At the DFT (PBEsol) level, Mg$_{2}$SbAsTe$_{4}$Br$_{2}$ [Cm, no. 8] shows a volume of 29.9 Å³/atom.
According to HSE06 hybrid DFT, Fe$_{2}$Co$_{5}$Si [Pbam, no. 55] has a density of states within about 0.4 eV of the Fermi level of 0.304 states/eV per atom, a spin polarisation near the Fermi level of -29.39 % and a largest spin moment on one atom of 3.238 μB.
According to revTPSS, SrSn$_{2}$Te$_{3}$ [P-3m1, no. 164] has a mean electron effective mass of 0.17 m_e.
At the HISS level, a slab model of the (101) surface of SrNi$_{4}$Sn$_{2}$ (~8 Å thick, outermost Ni replaced by Pt) shows a density of states within about 0.2 eV of the Fermi level of 0.390 states/eV per atom.
At the r2SCAN meta-GGA level, the (110) surface of CaMgLa2 [P4/mmm] (11.3 Å film) shows a surface energy of 0.70 J/m2.
At the HISS level, a substitutional lanthanum dopant in α-Ti (1 out of 36) shows a density of states within about 0.4 eV of the Fermi level of 0.643 states/eV per atom.
According to r2SCAN meta-GGA, the (010) facet of Mg$_{2}$Ir$_{2}$Al [Immm, no. 71] (t$_{film}$ = 11.1 Å) has a work function of 3.89 eV.
At the DFT (PBEsol) level, a potassium atom occupying a rubidium lattice site (next to 1 S and 5 Se) in Rb$_{2}$Sb$_{2}$SSe$_{3}$ [P1, no. 1] (1 out of 8) shows a substitution energy of -0.02 eV.
According to HSE06 hybrid DFT, RbKPdBr$_{4}$ [Pmmm, no. 47] has a calculated gap between filled and empty levels of 2.633 eV.
According to r2SCAN meta-GGA, a slab model of the (111) surface of Ti$_{6}$Al$_{2}$C (thickness ≈ 14 Å, indices referred to the ordered cell) has a net magnetic moment of 0.46 μB/atom.
At the r2SCAN meta-GGA level, a neutral vacancy on the rubidium sublattice in RbCaCl$_{3}$ [R3c, no. 161] (cell size N$_{atoms}$ = 30) shows a net spin moment of the cell of 1 μB and a largest spin moment on one atom of 0.142 μB.
At the r2SCAN meta-GGA level, a neutral vacancy on the germanium sublattice (next to 8 Ge, 2 Nb, 1 Si and 3 Ti) in Ti$_{3}$NbGe$_{5}$Si$_{3}$ [P2, no. 3] (cell size N$_{atoms}$ = 36) shows a mean outward shift of the defect site's first shell of neighbours of -0.062 Å and a largest shift of a host atom of 0.228 Å.
At the r2SCAN meta-GGA level, As substituting for Se in MgCdSe2 [P-4m2] (1 in 16) shows a lattice constant a of 4.258 Å, a lattice constant c of 6.078 Å, a mean distance from the doped site to its 4 nearest neighbours of 2.624 Å and a change in volume per atom of 0.125 %.
According to HISS, Ba$_{5}$Ge$_{2}$Bi [Fmmm, no. 69] has a density of states within about 0.4 eV of the Fermi level of 0.342 states/eV per atom.
According to DFT (PBEsol), the (10-10) facet of FeCoNi$_{2}$ [P-3m1, no. 164] (t$_{film}$ = 6.4 Å) has a mean distance to the nearest neighbour of 2.411 Å, a distance between the film's outermost nuclei of 5.426 Å and a shortest distance between two atoms of 2.376 Å.
According to SCAN+rVV10, neutral antisite cobalt on the aluminum sublattice (next to 6 Al and 4 Co) in ScCo$_{4}$Al$_{8}$ [I4/mmm, no. 139] (cell size N$_{atoms}$ = 26) has a density of states within about 0.4 eV of the Fermi level of 0.709 states/eV per atom.
According to HSE06 hybrid DFT, neutral antisite palladium on the platinum sublattice in La$_{4}$PtPd$_{3}$ [Pmm2, no. 25] (32-atom supercell, referenced to the pure elements) (remark: doubtful: it includes the strain energy of another functional's geometry) has a formation energy of 0.68 eV.
According to r2SCAN meta-GGA, the (010) facet of In$_{3}$AsS$_{3}$ [Cm, no. 8] (t$_{film}$ = 8.1 Å) has an ionization energy of 6.15 eV.
According to r2SCAN+rVV10, the (100) facet of MnPdNiGa [I-4m2, no. 119] (t$_{film}$ = 9.5 Å) has a net magnetic moment of 1.15 μB/atom.
According to DFT (PBEsol), a germanium atom occupying a silicon lattice site in Sr$_{3}$SiO [Pnma, no. 62] (1 out of 8) has a substitution energy of -0.49 eV.
At the HSE12s level, Mo substituting for V (site 1 of 2) in LiPVO4F [P-1] (25% Mo) shows a calculated widest gap near the Fermi level of 2.994 eV, a calculated gap between filled and empty levels of 2.994 eV and a net spin moment of the cell of 9 μB.
According to DFT (PBEsol), a nickel atom occupying a copper lattice site (next to 3 Al, 3 Co, 1 Cu and 4 Hf) in Hf$_{2}$CoCu$_{3}$Al$_{2}$ [P3m1, no. 156] (1 out of 12) has a substitution energy of -0.67 eV.
According to r2SCAN+D3(BJ)-ATM, the (10-10) facet of Sr$_{2}$Cu$_{3}$Al$_{6}$ [P-62m, no. 189] (t$_{film}$ = 13.4 Å) has a work function of 2.96 eV.
According to HISS, a scandium atom occupying a tantalum lattice site (next to 6 Nb and 2 Ta) in Ta$_{3}$Nb$_{13}$ [Amm2, no. 38] (1 out of 6) has a density of states within about 0.4 eV of the Fermi level of 1.109 states/eV per atom.
At the HSE06 hybrid DFT level, BaZnGa [P63/mmc] shows a density of states within about 0.4 eV of the Fermi level of 0.679 states/eV per atom.
At the r2SCAN meta-GGA level, a copper atom occupying a rhodium lattice site (site 2 of 2) in NbRh [P2/m, no. 10] (1 out of 12) shows a lattice constant a of 4.855 Å, a lattice constant b of 2.833 Å, a lattice constant c of 6.996 Å, a mean distance from the doped site to its 12 nearest neighbours of 2.813 Å and a change in volume per atom of -0.376 %.
At the r2SCAN meta-GGA level, the (100) facet of CuClI [P-1, no. 2] (t$_{film}$ = 12.0 Å) (remark: doubtful: it includes the strain energy of another functional's geometry) shows a surface energy of 0.28 J/m2.
According to r2SCAN+rVV10, the (100) surface of LaCoAl [Pbcm] (11.1 Å film) has a work function of 2.33 eV.
At the HSE06 hybrid DFT level, the (10-10) facet of Zr$_{3}$Rh$_{2}$PdAl$_{3}$ [P-62m, no. 189] (t$_{film}$ = 12.3 Å) (remark: doubtful: it includes the strain energy of another functional's geometry) shows a surface energy of 2.20 J/m2.
At the DFT (PBEsol) level, a neutral Sb interstitial in In3As2Sb [P-3m1] (24-atom cell) shows a density of states within about 0.4 eV of the Fermi level of 0.345 states/eV per atom.
According to DFT (PBEsol), the (100) surface of MnZrS3 [P21/m] (13.9 Å film) has a mean distance to the nearest neighbour of 2.434 Å, a distance between the film's outermost nuclei of 13.76 Å and a shortest distance between two atoms of 2.387 Å.
According to MS1, the (110) facet of NbCo$_{4}$Al$_{5}$ [P4/mmm, no. 123] (t$_{film}$ = 8.0 Å) (remark: doubtful: it includes the strain energy of another functional's geometry) has a surface energy of 2.40 J/m2.